Computed values

atomic O adsorbed on GaN(10-10), with one F on each top Ga and one H on each top N, adsorbate surface density 1.01 × 10¹⁸ m⁻²; rev-vdW-DF2//r2SCAN+rVV10 (remark: not checked against measurements; a bond of the surface opens); adsorption energy, defined as E(adsorbate/surface) − E(surface) − E(free adsorbate) -2.48 eV; ΔE_ads relative to ½ O2(g) 0.60 eV
H2(ads) on Si-terminated MoSi2(112), tetragonal phase; RPBE//rev-vdW-DF2 (remark: the same calculation in rev-vdW-DF2 missed its lab check); energy of adsorption (negative = exothermic) 0.02 eV
SiCl4 adsorbed on fluorinated rutile TiO2(110), with 5.2 terminal F and 5.2 bridging F per nm², coverage 0.87 per nm², intact; RPA+rSE@PBEsol//r2SCAN+rVV10 (remark: not checked against measurements; depends on the slab's thickness; the surface is metastable, as it has a lower form); adsorption energy, defined as E(adsorbate/surface) − E(surface) − E(free adsorbate) -0.39 eV
EtI adsorbed on amorphous SiO2 with 4.1 Si-CH3 per nm², molecularly adsorbed at 0.69 per nm²; ωB97M-V//r2SCAN+rVV10 (remark: not checked against measurements; one small patch, and a learned potential made the glass); adsorption energy, defined as E(adsorbate/surface) − E(surface) − E(free adsorbate) -0.57 eV
AlMe3 adsorbed on bare wurtzite ZnO(10-10), molecularly adsorbed at 0.75 per nm²; RPA@PBEsol//r2SCAN+rVV10 (remark: not checked against measurements; counts from the monomer, though the vapour can be largely dimers; at best metastable, as a reacted form is lower in r2SCAN+rVV10); adsorption energy, defined as E(adsorbate/surface) − E(surface) − E(free adsorbate) -2.16 eV
CoO adsorbed on the Co(0001) surface; r2SCAN+rVV10//rev-vdW-DF2 (remark: the same calculation in rev-vdW-DF2 missed its lab check); energy of adsorption (negative = exothermic) -4.98 eV; formation energy E_f with respect to solid cobalt and gaseous H2O and H2 0.61 eV
SiI4/Ge(100)-p(2×2), clean surface with buckled dimers, molecularly adsorbed at 0.78 per nm²; rev-vdW-DF2//r2SCAN+rVV10 (remark: the same calculation in r2SCAN+rVV10 missed its lab check; partly dissociated, with a bond stretched by over 18%; at best metastable, as a reacted form is lower in r2SCAN+rVV10); adsorption energy, defined as E(adsorbate/surface) − E(surface) − E(free adsorbate) -1.69 eV
AlCl3 at the H-terminated 4H-SiC(000-1) surface, one H atom per topmost C, molecularly adsorbed at 1.02 per nm²; HSE06-D3//r2SCAN+rVV10 (remark: not checked against measurements; counts from the monomer, though the vapour can be largely dimers); adsorption energy, defined as E(adsorbate/surface) − E(surface) − E(free adsorbate) -0.67 eV
NH3 on Cl/Mo(110) at an Cl precoverage of 5.3 atoms/nm², in-plane cell area 1.12 nm²; optB88-vdW//rev-vdW-DF2 (remark: the same calculation in rev-vdW-DF2 missed its lab check on clean surfaces); energy of adsorption (negative = exothermic) -0.96 eV; change in adsorption energy relative to the clean surface (positive = weaker binding) 0.15 eV
NH3 on the 0.25 ML fcc-O (2×2) precovered Ir(111) surface, molecularly adsorbed at 0.98 per nm²; r2SCAN+rVV10 in VASP (remark: not checked against measurements); adsorption energy, defined as E(adsorbate/surface) − E(surface) − E(free adsorbate) -1.74 eV
H2S adsorbate on a hydroxylated monoclinic HfO2(-111) surface with terminal and bridging OH coverages of 2.3 and 2.3 per nm², respectively, molecularly adsorbed at 0.76 per nm²; rev-vdW-DF2//r2SCAN+rVV10 (remark: not checked against measurements); adsorption energy, defined as E(adsorbate/surface) − E(surface) − E(free adsorbate) -0.83 eV
WOI adsorbed on the W(110) surface; rev-vdW-DF2 (remark: this method missed its lab check); energy of adsorption (negative = exothermic) -6.93 eV; formation energy taking W(s), HI(g), H2O(g) and H2(g) as the reference states -2.83 eV